compound & system & theory & remark & log10 of the uptake rate on oxidised W over that on SiO$_2$ at 250 °C & log10 of the uptake rate on oxidised W over that on SiO$_2$ at 350 °C \\
\hline
amorphous WO$_3$ slab model of tungsten native oxide with 4.1 OH/nm² relative to an amorphous SiO$_2$ slab with 4.1 OH/nm² & initial uptake of Hf(NO3)4 with no inhibitor, p$_{precursor}$ = 10 Pa & transition-state theory on r²SCAN+rVV10 (no better than guessing on published processes) & this method missed its lab check on sticking probabilities; first steps on ideal surfaces, not a film's selectivity; one patch of a glass that a learned potential made; the slab has a lower form; this approach missed its lab check on selectivity; uptake on oxidised W may be too high & 2.6 & 3.2 \\